* amorphous InGaZnO$_{4}$ with a low mass density of 5.53 g cm⁻³, Ga atom (bonded to 4 O at 1.82 to 1.87 Å) (the lower in coupling of 2 such), defect-free, melt-quenched sample 8: HSE06 on r²SCAN geometries (remark: such values missed their lab check; a learned potential made the glass) quadrupole coupling C_Q of ⁷¹Ga -10.6 MHz